Computed values

[DFT (LDA)] K3S2O in P3, No. 143: volume = 24.1 Å³ per atom
[PET-MAD-S 1.6+D3(BJ) (machine-learned potential)] HfZrS4 in P2/m: volume = 22.6 Å³ per atom